[DFT (r2SCAN)] Ta5Si3B in P63/mcm, (21-30) facet: work function = 4.57 eV
[r2SCAN+rVV10] CoNi8 in I4/mmm, (110) facet: work function = 4.98 eV